Formula; System; Functional; Remark; Result
initially bare β-Si3N4(10-10), after adsorbing 4.5 Cl per nm²; 1.32 nm² cell; r²SCAN+rVV10; "a rebuilt layer, which a real surface needn't reach; from a provisional projection"; "mean ICOHP of the intact Si–N back bonds before modification, for surface Si bonded to 1 Cl of the added atoms -9.27 eV; mean ICOHP of remaining silicon–nitrogen back bonds after the modification at surface Si attached to 1 added Cl -7.92 eV"
initially bare GaN(10-10) after substitution of 3.0 N per nm², each by 3 Cl; 0.99 nm² cell; r²SCAN+rVV10; "a rebuilt layer, which a real surface needn't reach; from a provisional projection"; "mean ICOHP of the intact Ga–N back bonds before modification, for surface Ga bonded to 1 Cl of the added atoms -6.14 eV; mean ICOHP of remaining gallium–nitrogen back bonds after the modification at surface Ga attached to 1 added Cl -6.06 eV"
initially clean AlN(10-10) after adsorption of 8.6 Cl atoms per nm²; 0.93 nm² cell; r²SCAN+rVV10; "a rebuilt layer, which a real surface needn't reach; from a provisional projection"; "mean ICOHP of the intact Al–N back bonds before modification, for surface Al bonded to 1 Cl of the added atoms -6.07 eV; mean ICOHP of remaining aluminum–nitrogen back bonds after the modification at surface Al attached to 1 added Cl -5.48 eV"
initially clean TiN(100) after adsorption of 11.2 Cl atoms per nm²; 0.71 nm² cell; r²SCAN+rVV10; "a rebuilt layer, which a real surface needn't reach; from a provisional projection"; "mean ICOHP of the intact Ti–N back bonds before modification, for surface Ti bonded to 1 Cl of the added atoms -3.52 eV; mean ICOHP of remaining titanium–nitrogen back bonds after the modification at surface Ti attached to 1 added Cl -3.27 eV"